At the harmonic transition-state theory on r2SCAN+rVV10//rev-vdW-DF2 level, the reaction Al(C₂H₅)₂* + RhCl(PF₃)₂* → Al(C₂H₅)₂Cl* + Rh(PF₃)₂* on the Al/Rh-terminated RhAl(110) surface (remark: the same calculation in rev-vdW-DF2 missed its lab check on barriers; only an estimate, as no saddle converged) shows a log10 of the forward reaction rate per site in s⁻¹ at unit coverages and 200 °C of 7.0, a log10 of the forward reaction rate per site in s⁻¹ at unit coverages and 300 °C of 8.0, a log10 of the forward reaction rate per site in s⁻¹ at unit coverages and 400 °C of 8.7 and a log10 of the reverse rate coefficient in s⁻¹ per surface site at 300 °C, for unit coverages of the reacting species of 0.9.
At the harmonic transition-state theory on rev-vdW-DF2 level, the surface reaction CH₂CHCHC_ads → CHCHCHC_ads + H_ads on single-crystal Ru(101̄1) (remark: this method missed its lab check on barriers) shows a lg(k_fwd/s⁻¹) at 200 °C of 10.1, a lg(k_fwd/s⁻¹) at 300 °C of 10.7, a lg(k_fwd/s⁻¹) at 400 °C of 11.1 and a log10 of the reverse rate coefficient in s⁻¹ per surface site at 300 °C, for unit coverages of the reacting species of 5.7.
At the harmonic transition-state theory on optB88-vdW//rev-vdW-DF2 level, the surface reaction CH₃NC(CH₃)NCH_ads → CH₃NC(CH₃)NC_ads + H_ads on single-crystal Rh(111) (remark: the same calculation in rev-vdW-DF2 missed its lab check on barriers; no saddle, as the path falls straight to the products) shows a lg(k_fwd/s⁻¹) at 200 °C of 7.9, a lg(k_fwd/s⁻¹) at 300 °C of 8.8, a lg(k_fwd/s⁻¹) at 400 °C of 9.5 and a log10 of the reverse rate coefficient in s⁻¹ per surface site at 300 °C, for unit coverages of the reacting species of 5.7.
At the harmonic transition-state theory on RPBE//rev-vdW-DF2 level, decomposition of adsorbed CNH₂ to adsorbed NH₂ and adsorbed atomic carbon on the Ir(111) surface shows a lg(k_fwd/s⁻¹) at 200 °C of -7.3, a lg(k_fwd/s⁻¹) at 300 °C of -3.8, a lg(k_fwd/s⁻¹) at 400 °C of -1.4 and a log10 of the reverse rate coefficient in s⁻¹ per surface site at 300 °C, for unit coverages of the reacting species of 2.7.
At the harmonic transition-state theory on r2SCAN+rVV10//rev-vdW-DF2 level, CH₃C(CH₂)NC(CH₃)NCCH₃_ad → CH₃CNC(CH₃)NC(CH₂)CH₂_ad + H_ad on δ-Ni₂Si (100) (Ni-terminated, axes b < a < c) (remark: the same calculation in rev-vdW-DF2 missed its lab check on barriers) shows a lg(k_fwd/s⁻¹) at 200 °C of 4.6, a lg(k_fwd/s⁻¹) at 300 °C of 6.1, a lg(k_fwd/s⁻¹) at 400 °C of 7.1 and a log10 of the reverse rate coefficient in s⁻¹ per surface site at 300 °C, for unit coverages of the reacting species of 7.8.
According to harmonic transition-state theory on RPBE//rev-vdW-DF2, the surface reaction Al(CH₃)₃Cl_ads → Al(CH₃)₂Cl_ads + CH₃_ads at the Al/Co-terminated (110) surface of CoAl (remark: no saddle, as the path falls straight to the products; further bonds break past the saddle) has a lg(k_fwd/s⁻¹) at 200 °C of 3.7, a lg(k_fwd/s⁻¹) at 300 °C of 4.8, a lg(k_fwd/s⁻¹) at 400 °C of 5.6 and a log10 of the reverse rate coefficient in s⁻¹ per surface site at 300 °C, for unit coverages of the reacting species of -1.7.
At the harmonic transition-state theory on RPBE//rev-vdW-DF2 level, SiHCl₃(ads) → SiCl₃(ads) + H(ads) on MoSi₂(112) (tetragonal, Si termination, F precoverage 16.9 nm⁻²) (1.24 nm² cell) (remark: the surface itself rearranges; the layer rearranges into a higher form than its reference, and a lower one may exist; may include a further rebuilding of the surface; further bonds break past the saddle; the reactant is unbound in this method, so this means little) shows a lg(k_fwd/s⁻¹) at 200 °C of -31.8, a lg(k_fwd/s⁻¹) at 300 °C of -24.1 and a lg(k_fwd/s⁻¹) at 400 °C of -18.7.
According to harmonic transition-state theory on rev-vdW-DF2, the conversion of adsorbed CH₂NCH and adsorbed oxygen into adsorbed CH₂NC and adsorbed OH on Cu(111) (remark: this method missed its lab check on barriers) has a log10 of the forward reaction rate per site in s⁻¹ at unit coverages and 200 °C of 8.1, a log10 of the forward reaction rate per site in s⁻¹ at unit coverages and 300 °C of 9.1, a log10 of the forward reaction rate per site in s⁻¹ at unit coverages and 400 °C of 9.8 and a log10 of the reverse rate coefficient in s⁻¹ per surface site at 300 °C, for unit coverages of the reacting species of 2.9.
According to harmonic transition-state theory on r2SCAN+rVV10//rev-vdW-DF2, the reaction MoCl2* → MoCl* + Cl* on Mo(110) (remark: the same calculation in rev-vdW-DF2 missed its lab check on barriers) has a lg(k_fwd/s⁻¹) at 200 °C of 9.1, a lg(k_fwd/s⁻¹) at 300 °C of 9.8, a lg(k_fwd/s⁻¹) at 400 °C of 10.2 and a log10 of the reverse rate coefficient in s⁻¹ per surface site at 300 °C, for unit coverages of the reacting species of 9.6.
According to harmonic transition-state theory on RPBE//rev-vdW-DF2, CH₃O_ads → HCHO_ads + H_ads on aluminum-terminated Al₃Ti(110) has a lg(k_fwd/s⁻¹) at 200 °C of -4.4, a lg(k_fwd/s⁻¹) at 300 °C of -1.5, a lg(k_fwd/s⁻¹) at 400 °C of 0.5 and a log10 of the reverse rate coefficient in s⁻¹ per surface site at 300 °C, for unit coverages of the reacting species of 8.9.
At the harmonic transition-state theory on rev-vdW-DF2 level, the reaction CH3CH(CH3)NC(CH3)NC(CH)CH3* → CH3CH(CH3)NCCH3* + CH3C(CH)N* on Al/Ni-terminated NiAl(110) (remark: this method missed its lab check on barriers) shows a lg(k_fwd/s⁻¹) at 200 °C of 2.6, a lg(k_fwd/s⁻¹) at 300 °C of 4.4, a lg(k_fwd/s⁻¹) at 400 °C of 5.7 and a log10 of the reverse rate coefficient in s⁻¹ per surface site at 300 °C, for unit coverages of the reacting species of 5.1.
At the harmonic transition-state theory on rev-vdW-DF2 level, H atom transfer from adsorbed HCO to the Al-terminated θ-CuAl₂(001) surface, leaving CO* (remark: this method missed its lab check on barriers) shows a lg(k_fwd/s⁻¹) at 200 °C of -1.5, a lg(k_fwd/s⁻¹) at 300 °C of 1.3, a lg(k_fwd/s⁻¹) at 400 °C of 3.3 and a log10 of the reverse rate coefficient in s⁻¹ per surface site at 300 °C, for unit coverages of the reacting species of 11.1.